Calculated properties

Formula  Space group  Functional  Remark  Result
ZnSr  No. 62  r2SCAN  -  cell volume per atom 31 Å3/atom
Sc$_{2}$Ge(2 1 0) surface  No. 62  r2SCAN  on (210), next to Sc  DFT-r2SCAN reaction barrier for NH$_{3}$ dissociation from the adsorbed molecular precursor 0.48 eV; E$_{FS}$(NH$_{3}$ dissociation, adjacent fragments, r²SCAN) -3.05 eV; r²SCAN transition state energy for dissociative chemisorption of NH$_{3}$ -0.677 eV